Calculated properties

When BaLuP2O8 (space group P-3m1, No. 164) (+2% biaxial strain in the (0001) plane) is calculated with PET-OMAD-S (machine-learned potential), the strain energy is 4.642 meV/atom and the average in-plane stress (tensile positive) is 2.534 GPa. We ran MACE-MPA-0 (machine-learned potential) on TiMnCoGa (space group F-43m, No. 216) (-2.4% biaxial strain in the (001) plane) and found that its strain energy is 8.472 meV/atom and its average in-plane stress (tensile positive) is -4.177 GPa. When Sn6GeSi5 (space group P3m1, No. 156) (-0.75% biaxial strain in the (11-20) plane) is calculated with r2SCAN, the strain energy is 1.166 meV/atom and the average in-plane stress (tensile positive) is -0.881 GPa. We ran MACE-MPA-0 (machine-learned potential) on Zn3SeTe2 (space group C222) (+1.5% biaxial strain in the (001) plane, other dimensions held) and found that its strain energy is 3.875 meV/atom and its average in-plane stress (tensile positive) is 1.614 GPa. We ran HSE06 on Ta5VCr2 (space group I4/mmm, No. 139) (+4.5% biaxial strain in the (110) plane, other dimensions held) and found that its strain energy is 83.22 meV/atom and its average in-plane stress (tensile positive) is 17.36 GPa. When Ba2ZnAsBi (space group P21/m, No. 11) (-3% biaxial strain in the (010) plane, other dimensions held) is calculated with PET-MAD-S 1.6 (machine-learned potential), the strain energy is 13.77 meV/atom and the average in-plane stress (tensile positive) is -2.140 GPa. When Cs2InSb (space group P21/m, No. 11) (-1% uniaxial strain along [010]) is calculated with PET-OMAD-S (machine-learned potential), the strain energy is 0.343 meV/atom and the uniaxial normal stress (compression negative) is -0.237 GPa. When Sc3SnO2 (space group P63/mmc, No. 194) (+2.25% shear strain between [0001] and [1-100]) is calculated with MACE-MPA-0 (machine-learned potential), the strain energy is 1.437 meV/atom and the τ is 1.319 GPa. When AuS2Cl (space group C2221) (-0.5% uniaxial strain along [100]) is calculated with PET-OMAD-S+D3(BJ) (machine-learned potential) (remark: doubtful: it relaxed to a cell whose proportions differ from the given one's by over 8%), the strain energy is 0.197 meV/atom and the uniaxial normal stress (compression negative) is -0.565 GPa. When BaSrMg2Si2 (space group P4mm, No. 99) (-1.2% uniaxial strain along [100]) is calculated with MACE-MPA-0 (machine-learned potential), the strain energy is 0.834 meV/atom and the uniaxial normal stress (compression negative) is -0.807 GPa. When Ni3Pt4Cu (space group P4/mmm, No. 123) (+3% uniaxial strain along [001], other dimensions held) is calculated with HSE06 (remark: doubtful), the strain energy is 9.554 meV/atom and the uniaxial normal stress (compression negative) is 7.090 GPa. When NpOSe (space group P4/nmm, No. 129) (+2.4% uniaxial strain along [100], other dimensions held) is calculated with MACE-MPA-0 (machine-learned potential), the strain energy is 5.341 meV/atom and the uniaxial normal stress (compression negative) is 3.976 GPa.